{"formula": "alpha-germanium", "case": "Bi-vacancy complex (V_{Ge}–Bi_{Ge})", "xc": "HSE06", "net spin moment (charge 0) [μB]": 1, "net spin moment (charge -2) [μB]": 1, "net spin moment (charge -3) [μB]": 0}